Simulation summary

With DD-r2SCAN, we obtain for P on N's site next to a vacancy of N in wurtzite GaN (space group P63mc) (in the lowest form on its migration path) (remark: a rival form or path lies close; not checked against measurements) a lowest principal value of the force dipole tensor at defect charge q = +1, Fermi level at the top of the valence band (positive when it dilates the crystal) of 13.1 eV, a median eigenvalue of Pij for q = +1 and EF = Ev (positive = lattice expansion) of 18.1 eV and a maximum eigenvalue of the elastic dipole tensor Pij for q = +1 and EF = E_VBM (positive = expansive) of 19.1 eV.